{"formula": "ZnCdLa₂P₂O₂", "sg": "No. 115", "xc": "PBEsol", "density [g/cc]": 6.222, "mean nearest-neighbor separation [Å]": 2.471, "a-axis length [Å]": 4.068, "c lattice constant [Å]": 8.863, "average of the 4 shortest interatomic distances from the P site [Å]": 2.578}
{"formula": "Ag2PbMo2O8", "sg": "R-3m", "xc": "r2SCAN", "density [g/cc]": 6.272, "mean nearest-neighbor separation [Å]": 1.907, "a-axis length [Å]": 6.007, "c lattice constant [Å]": 18.88, "average of the 4 shortest interatomic distances from the Ag site [Å]": 2.415}
{"formula": "IrY₆S₁₂", "sg": "No. 148", "xc": "r2SCAN", "density [g/cc]": 4.221, "mean nearest-neighbor separation [Å]": 2.566, "a-axis length [Å]": 11.66, "c lattice constant [Å]": 11.12}
{"formula": "Ir7Zn", "sg": "Fm-3m", "xc": "r2SCAN", "density [g/cc]": 20.75, "mean nearest-neighbor separation [Å]": 2.712, "a-axis length [Å]": 7.672, "average of the 12 shortest interatomic distances from the Zn site [Å]": 2.712}
{"formula": "C28Cl14O6", "sg": "P21/c", "xc": "rVV10", "density [g/cc]": 2.028, "mean nearest-neighbor separation [Å]": 1.465, "a-axis length [Å]": 7.202, "b [Å]": 9.332, "c lattice constant [Å]": 23.10, "β angle of the conventional unit cell [deg]": 101.6}
{"formula": "CuPS₃", "sg": "No. 1", "xc": "PBEsol", "density [g/cc]": 3.097, "mean nearest-neighbor separation [Å]": 2.088}
{"formula": "TlAuSc₂", "sg": "No. 123", "xc": "r2SCAN", "density [g/cc]": 9.606, "mean nearest-neighbor separation [Å]": 2.979, "a-axis length [Å]": 3.443, "c lattice constant [Å]": 7.165, "average of the 14 shortest interatomic distances from the Tl site [Å]": 3.276}
{"formula": "NiFe₃Cu₄", "sg": "No. 115", "xc": "PBEsol", "density [g/cc]": 8.920, "mean nearest-neighbor separation [Å]": 2.501, "a-axis length [Å]": 3.569, "c lattice constant [Å]": 7.022, "average of the 12 shortest interatomic distances from the Cu site [Å]": 2.510}
{"formula": "Fe₂MgSr₃O₉", "sg": "No. 156", "xc": "HSE06", "density [g/cc]": 5.324, "mean nearest-neighbor separation [Å]": 2.009, "a-axis length [Å]": 5.413, "c lattice constant [Å]": 6.672, "average of the 12 shortest interatomic distances from the Sr site [Å]": 2.714}
{"formula": "Ga₄InN₅", "sg": "No. 8", "xc": "HSE06", "density [g/cc]": 6.359, "mean nearest-neighbor separation [Å]": 1.962, "a-axis length [Å]": 10.77, "b [Å]": 3.240, "c lattice constant [Å]": 7.966, "β angle of the conventional unit cell [deg]": 119.4}
{"formula": "Fe₄RuMn₅", "sg": "No. 123", "xc": "PBEsol", "density [g/cc]": 8.988, "mean nearest-neighbor separation [Å]": 2.419, "a-axis length [Å]": 2.799, "c lattice constant [Å]": 14.13, "mean first-shell distance at the Mn site [Å]": 2.529}
{"formula": "InGa₄P₃Bi₂", "sg": "No. 160", "xc": "r2SCAN", "density [g/cc]": 5.827, "mean nearest-neighbor separation [Å]": 2.490, "a-axis length [Å]": 4.167, "c lattice constant [Å]": 51.42, "average of the 4 shortest interatomic distances from the P site [Å]": 2.495}
{"formula": "AlAgPtRu", "sg": "No. 216", "xc": "PBEsol", "density [g/cc]": 12.04, "mean nearest-neighbor separation [Å]": 2.682, "a-axis length [Å]": 6.195, "average of the 8 shortest interatomic distances from the Ag site [Å]": 2.682}
{"formula": "TiGe2", "sg": "I4/mmm", "experiment": "TiGe2 (TiSi2 type, Fddd): density = 6.69 g/cm³ (X-ray)", "xc": "r2SCAN", "density [g/cc]": 6.655, "mean nearest-neighbor separation [Å]": 2.753, "a-axis length [Å]": 3.362, "c lattice constant [Å]": 8.528, "average of the 10 shortest interatomic distances from the Ti site [Å]": 2.778}
{"formula": "Bi₂In₂Cs₂S", "sg": "No. 139", "xc": "r2SCAN", "density [g/cc]": 5.610, "mean nearest-neighbor separation [Å]": 3.012, "a-axis length [Å]": 5.493, "c lattice constant [Å]": 18.55, "average of the 2 shortest interatomic distances from the In site [Å]": 2.747}
{"formula": "Zr4Ti2MoBi", "sg": "Amm2", "xc": "r2SCAN", "density [g/cc]": 7.634, "mean nearest-neighbor separation [Å]": 2.885, "a-axis length [Å]": 4.680, "b [Å]": 7.234, "c lattice constant [Å]": 9.837, "average of the 14 shortest interatomic distances from the Mo site [Å]": 3.217}
{"formula": "Cu₂CaSe₂", "sg": "No. 164", "xc": "HSE06", "density [g/cc]": 5.418, "mean nearest-neighbor separation [Å]": 2.593, "a-axis length [Å]": 4.114, "c lattice constant [Å]": 6.797, "average of the 4 shortest interatomic distances from the Se site [Å]": 2.514}
{"formula": "B₄N₃P", "sg": "No. 38", "xc": "r2SCAN", "density [g/cc]": 3.283, "mean nearest-neighbor separation [Å]": 1.634, "a-axis length [Å]": 2.730, "b [Å]": 5.525, "c lattice constant [Å]": 7.796, "average of the 4 shortest interatomic distances from the P site [Å]": 1.810}
{"formula": "Cu2BiBSe4", "sg": "Ama2", "xc": "r2SCAN", "density [g/cc]": 6.234, "mean nearest-neighbor separation [Å]": 2.265, "a-axis length [Å]": 7.548, "b [Å]": 9.115, "c lattice constant [Å]": 10.26, "average of the 4 shortest interatomic distances from the Bi site [Å]": 2.822}
{"formula": "YbBiO2", "sg": "R-3m", "xc": "r2SCAN", "density [g/cc]": 10.10, "mean nearest-neighbor separation [Å]": 2.203, "a-axis length [Å]": 3.426, "c lattice constant [Å]": 20.09, "average of the 6 shortest interatomic distances from the Yb site [Å]": 2.302}
{"formula": "NbSbO₅", "sg": "No. 129", "xc": "HSE06", "density [g/cc]": 4.919, "mean nearest-neighbor separation [Å]": 1.835, "a-axis length [Å]": 7.029, "c lattice constant [Å]": 4.026, "average of the 4 shortest interatomic distances from the Sb site [Å]": 1.860}
{"formula": "AlAuZr", "sg": "No. 74", "xc": "PBEsol", "density [g/cc]": 9.903, "mean nearest-neighbor separation [Å]": 2.778, "a-axis length [Å]": 5.292, "b [Å]": 5.398, "c lattice constant [Å]": 7.400, "average of the 6 shortest interatomic distances from the Au site [Å]": 2.663}
{"formula": "CoRuAs", "sg": "F-43m", "xc": "r2SCAN", "density [g/cc]": 9.156, "mean nearest-neighbor separation [Å]": 2.401, "a-axis length [Å]": 5.544, "average of the 4 shortest interatomic distances from the Ru site [Å]": 2.401}
{"formula": "Pt₃Co₄", "sg": "No. 44", "xc": "PBEsol", "density [g/cc]": 15.45, "mean nearest-neighbor separation [Å]": 2.484, "a-axis length [Å]": 2.642, "b [Å]": 3.583, "c lattice constant [Å]": 18.65, "average of the 12 shortest interatomic distances from the Co site [Å]": 2.583}